Sn in place of one Si atom 0.4 Å below the Sc-terminated ScSi(010) surface, axes c < a < b / rev-vdW-DF2 (remark: this method missed its lab check on pure metals) / energy change on replacing one silicon atom with tin (source: solid α-tin, sink: solid silicon) 0.40 eV